According to HSE06, the Sb(3d5/2) photoemission peak of cubic ordered InSb$_{0.25}$As$_{0.75}$ [P$\bar{4}$3m] has a core-electron binding energy (CEBE) measured from the Fermi level of 524.53 eV.
At the HSE06 level, the Se 3d5/2 core level of Hg4TeSeS2 [I-42m] shows a core-electron binding energy (CEBE) measured from the Fermi level of 52.57 eV.
At the r2SCAN level, the V(2p) photoemission peak of orthorhombic VRh [Cmmm] (reference: vanadium, in space group 229) shows a core-electron binding energy (CEBE) measured from the Fermi level of 512.37 eV and a screening contribution to the core-level shift of -0.42 eV.